Calculated properties

With HSE06 (partly with r2SCAN force constants) + T-matrix and Boltzmann transport, we obtain for Te on C's site in 4H-SiC (space group P63mc) (4H polytype, quasi-cubic (k) C site, charge +2, no free-carrier scattering, averaged over directions) (remark: the same calculation in r2SCAN missed its lab check on dopants that give free carriers; the defect's scattering is probably a little low; rough, as it's largely extrapolated to long waves; from a small supercell, whose images affect the defect strongly) a phononic thermal conductivity at 300 K with 1 × 10²¹ defects per cubic centimetre of 45.3 W/mK.